β-silicon nitride, silicon-site vacancy, q = -2, N site (3 × Si, 1.73 Å); r²SCAN (remark: such values missed their lab check); initial-state N 1s binding-energy shift from the perfect crystal (one atom 1.2 Å from the defect's centre) 0.25 eV; initial-state N 1s binding-energy shift from the perfect crystal (one atom 2.3 Å from the defect's centre) -0.79 eV; initial-state N 1s binding-energy shift from the perfect crystal (mean over 2 atoms 2.7 Å from the defect's centre) -3.39 eV; initial-state N 1s binding-energy shift from the perfect crystal (one atom 2.8 Å from the defect's centre, the lower in value of 2 sorts there) -0.67 eV; initial-state N 1s binding-energy shift from the perfect crystal (one atom 2.8 Å from the defect's centre, the higher in value of 2 sorts there) 0.64 eV; initial-state N 1s binding-energy shift from the perfect crystal (mean over 4 atoms 2.9 Å from the defect's centre) -0.97 eV